Simulation summary

- a 6-atom Al cluster on monolayer WSe2, lowest form found, unreacted with the surface: r²SCAN+rVV10 (remark: this method missed its lab check) formation energy per atom relative to the bulk metal 1.42 eV, average energy per atom needed to remove all atoms of the cluster from the surface to vacuum as free atoms 2.32 eV, fragmentation energy, N → 4 + 2 atoms, both fragments adsorbed 3.02 eV, fragmentation energy, N → 3 + 3 atoms, both fragments adsorbed 3.56 eV
- supported Ir_4 cluster on bare TiN(111), Ti-terminated, most stable configuration found, no reaction with the surface: GGA-PBEsol (remark: the same calculation in r2SCAN+rVV10 missed its lab check; includes a change of the slab's own moment; a larger cell may hold a lower, longer shape; the slab's magnetism may be an artefact) formation energy per atom relative to the bulk metal -0.34 eV, average energy per atom needed to remove all atoms of the cluster from the surface to vacuum as free atoms 8.71 eV, fragmentation energy, N → 2 + 2 atoms, both fragments adsorbed 0.31 eV
- 6-atom Ni cluster on α-SiO2(101) (cristobalite) with a surface F density of 4.9 nm⁻², most stable configuration found, no reaction with the surface: rev-vdW-DF2 (remark: the same calculation in r2SCAN+rVV10 missed its lab check; rests on an intact structure that is metastable against reacting with the surface) formation energy per atom relative to the bulk metal 2.23 eV, fragmentation energy, N → 4 + 2 atoms, both fragments adsorbed 2.92 eV, fragmentation energy, N → 3 + 3 atoms, both fragments adsorbed 3.03 eV
- Cu 4-atom cluster on dimerized Si(100)-(2×1) carrying a single H on every dimer atom, most stable configuration found, no reaction with the surface: GGA-PBEsol (remark: the same calculation in r2SCAN+rVV10 missed its lab check; rests on an intact structure that is metastable against reacting with the surface; the flat form isn't level) formation energy per atom relative to the bulk metal 1.15 eV, average energy per atom needed to remove all atoms of the cluster from the surface to vacuum as free atoms 2.92 eV, fragmentation energy, N → 2 + 2 atoms, both fragments adsorbed 0.97 eV
- cluster of 6 Ta atoms on freestanding single-layer MoS2 with one S vacancy per 16 top-layer S sites, most stable configuration found, no reaction with the surface: GGA-PBEsol (remark: the same calculation in r2SCAN+rVV10 missed its lab check; rests on an intact structure that is metastable against reacting with the surface) formation energy per atom relative to the bulk metal 2.05 eV, average energy per atom needed to remove all atoms of the cluster from the surface to vacuum as free atoms 6.88 eV
- a 2-atom Mo cluster on bare monoclinic HfO2(-111), lowest form found, unreacted with the surface: r²SCAN+rVV10 (remark: this method missed its lab check) formation energy per atom relative to the bulk metal 3.32 eV, average energy per atom needed to remove all atoms of the cluster from the surface to vacuum as free atoms 2.67 eV
- a 3-atom Cu cluster on Ru(0001), lowest form found, unreacted with the surface: r²SCAN+rVV10 (remark: this method missed its lab check) formation energy per atom relative to the bulk metal 0.28 eV, average energy per atom needed to remove all atoms of the cluster from the surface to vacuum as free atoms 3.86 eV
- Co_5 cluster adsorbed on Mo(110), most stable configuration found, no reaction with the surface: r²SCAN+rVV10 (remark: this method missed its lab check; its magnetic state differs between methods; the reference is hcp Co, though this method puts fcc lower) formation energy per atom relative to the bulk metal 0.36 eV